DFT results

Within PET-OMat-S (machine-learned potential), ordered Mo$_{0.5}$W$_{0.5}$Fe$_{2}$Pt$_{3}$ (I4/mmm, #139) is found to have a bulk modulus of 210 GPa.
Within r2SCAN meta-GGA, the V$_{\mathrm{Si}}$ (q = 0) defect (site 2 of 2) in LuSi$_{2}$NbO$_{8}$ (I$\bar{4}$, #82) (48-atom supercell) is found to have an average outward displacement of the defect's nearest neighbors of 0.230 Å and a maximum atomic displacement in the host lattice of 0.247 Å.
Within DFT-LDA, Pt$_{3}$TeS$_{4}$Se (R3, #146) (remark: doubtful: it includes the strain energy of another functional's geometry) is found to have a heat of formation of -0.5 eV/atom.
The (110) surface of In$_{2}$Ag$_{2}$GeO$_{6}$ (C2/m, #12) (9.4 Å thick) was studied in DFT (PBEsol), where its calculated E$_{g}$ equals 0.6 eV.
Within DFT-LDA, the Cu$_{\mathrm{Pb}}$ defect in Ga$_{3}$Pb$_{3}$Ge$_{2}$SbO$_{14}$ (P321, #150) (site fraction 1/6) (remark: doubtful: it includes the strain energy of another functional's geometry) is found to have a ΔE$_{sub}$ of 2.6 eV.
GaZnMgPN$_{4}$ (Pc, #7) was studied in DFT (PBEsol), where its static relative permittivity equals 10.
The (11-20) surface of YScCS (R3m) (7.1 Å film) was studied in WC, where its electron affinity equals 2.5 eV.
Within HSE06 hybrid DFT, the Y$_{\mathrm{Ba}}$ defect in CuBa (R$\bar{3}$m, #166) (site fraction 1/14) (remark: doubtful: the cell isn't fully relaxed) is found to have a near-Fermi-level density of states (DOS, window half-width ≈ 0.4 eV) of 0.657 states/eV per atom.
Experimentally, V2O5 (Pmmn) has a band gap of 2.17 eV (n-type, bulk oxide). Within HSE06 hybrid DFT, the Na$_{\mathrm{V}}$ defect in alpha-V$_{2}$O$_{5}$ (Pmmn, #59) (site fraction 1/8) is found to have a calculated largest gap near E$_{F}$ of 3.194 eV, a calculated HOMO-LUMO gap of 3.194 eV, a net spin magnetisation per cell of 2 μ_B and a highest spin moment of any atom of 0.862 μ_B.
Within r2SCAN meta-GGA, Pd$_{2}$MgCa$_{2}$ (Immm, #71) is found to have a volume of 23 Å³/atom.
The (100) surface of WMo3C4 (Pmn21) (4.3 Å film) was studied in PBEsol+DMFT, where its largest paramagnetic-state d-shell local moment at long times equals 0.138 μ_B, its maximum equal-time d-shell moment equals 1.754 μ_B and its mass enhancement factor equals 1.079.
Within r2SCAN meta-GGA, NiTi$_{2}$As (P$\bar{1}$, #2) is found to have a lattice constant a of 3.564 Å, a cell parameter along the b axis of 4.994 Å and a unit-cell parameter c of 7.085 Å.
Within SevenNet-l3i5 (machine-learned potential), Mo$_{3}$Cr$_{3}$Ge$_{2}$ (R32, #155) is found to have a heat of formation of -0.1 eV/atom.
Within optB86b-vdW, the (010) surface of AuKSe (Cmcm, #63) (16.3 Å thick) is found to have an electron affinity of 2.6 eV.
ordered CaCuAs$_{0.5}$Sb$_{0.5}$ (P$\bar{6}$m2, #187) was studied in DFT (PBEsol), where its elastic stiffness coefficient c$_{33}$ equals 70.46 GPa, its elastic stiffness coefficient c$_{44}$ equals 34.80 GPa, its Hill-averaged Poisson ratio equals 0.240, its aggregate compressional wave velocity V$_{P}$ equals 4.679 km/s, its shear sound speed (polycrystalline) equals 2.737 km/s and its Debye temperature derived from elastic moduli equals 327.6 K.
Within DFT (PBEsol), the Rh$_{\mathrm{Ni}}$ defect in Ni$_{2}$B (I4/mcm, #140) (site fraction 1/16) is found to have a ΔE$_{sub}$ of 0.4 eV.